Simulation summary

When ordered Al0.75In0.25Se (space group P1, triclinic) is calculated with r2SCAN+D3(BJ), the ρ_calc is 4.016 g/cc, the mean distance to the closest neighbouring atom is 2.457 Å, the lattice parameter along the a axis is 5.605 Å, the b lattice parameter is 6.673 Å, the length of lattice vector c is 6.694 Å and the avg. distance from In to its 4 NNs is 2.678 Å.
We ran SevenNet-l3i5 (machine-learned potential) on intermetallic CoAg (space group P-6m2, hexagonal) and found that its incompressibility is 136 GPa.